We ran PET-MAD-S 1.6 (machine-learned potential) on In12C2P3N in P1, No. 1 and found that its transverse speed of sound in a polycrystal is 1.742 km/s and its elastic Debye temperature is 211.9 K.
When Ga2Al2S2Te3Se in P1 is calculated with PET-OMAD-S (machine-learned potential), the transverse speed of sound in a polycrystal is 2.004 km/s and the elastic Debye temperature is 220.0 K.
We ran PET-MAD-S 1.6 (machine-learned potential) on K2MgZrSeS3 in Pm and found that its transverse speed of sound in a polycrystal is 3.047 km/s and its elastic Debye temperature is 349.8 K.
We ran PBEsol on Tl2HgSe2 in Pbam and found that its transverse speed of sound in a polycrystal is 0.878 km/s and its elastic Debye temperature is 95.45 K.
When Pb2CN2BrCl in Cm, No. 8 is calculated with PET-OMAD-S (machine-learned potential), the transverse speed of sound in a polycrystal is 1.453 km/s and the elastic Debye temperature is 173.2 K.
When VWMoPd in I4mm, No. 107 is calculated with PET-MAD-S 1.6 (machine-learned potential), the transverse speed of sound in a polycrystal is 2.388 km/s and the elastic Debye temperature is 323.7 K.
When PdNi6 in R-3m is calculated with r2SCAN, the transverse speed of sound in a polycrystal is 3.139 km/s and the elastic Debye temperature is 465.2 K.
We ran r2SCAN on IrCo4Pt in P-3m1 and found that its transverse speed of sound in a polycrystal is 2.886 km/s and its elastic Debye temperature is 413.7 K.
When MoWCoNi2Si4 in Cm, No. 8 is calculated with PET-OMat-S (machine-learned potential), the transverse speed of sound in a polycrystal is 2.664 km/s and the elastic Debye temperature is 368.9 K.
When KMgSbBr4Cl2 in C2, No. 5 is calculated with PBEsol, the transverse speed of sound in a polycrystal is 1.300 km/s and the elastic Debye temperature is 136.0 K.
We ran MACE-MPA-0 (machine-learned potential) on Cs3RbTeSSe4 in Cm, No. 8 and found that its transverse speed of sound in a polycrystal is 1.185 km/s and its elastic Debye temperature is 114.2 K.
When CrNi5C2N2 in Cm, No. 8 is calculated with SevenNet-0 (machine-learned potential) (remark: doubtful: it relaxed to a cell whose proportions differ from the given one's by over 8%), the transverse speed of sound in a polycrystal is 1.958 km/s and the elastic Debye temperature is 313.7 K.
When Al2BP2As in I-4m2, No. 119 is calculated with PBEsol, the transverse speed of sound in a polycrystal is 4.144 km/s and the elastic Debye temperature is 524.4 K.
When Th4CuAg3As4O4 in I-42m is calculated with MACE-MPA-0 (machine-learned potential), the transverse speed of sound in a polycrystal is 2.368 km/s and the elastic Debye temperature is 301.1 K.
When LuBiO4 in C2/c, No. 15 is calculated with PBEsol, the transverse speed of sound in a polycrystal is 2.413 km/s and the elastic Debye temperature is 345.8 K.
We ran PBEsol on CdZn2STe2 in Imm2 and found that its transverse speed of sound in a polycrystal is 1.977 km/s and its elastic Debye temperature is 220.6 K.